Task: estimate the Boltzmann equation in PET-MAD, on a structure that the potential relaxed and DFT didn't result for K2Ag2SnSe4 (P2/c) (temperature: 300).
Answer: MLIP-predicted mean relative line width of the phonon modes at 300 K from the Peierls-Boltzmann equation 12.70 %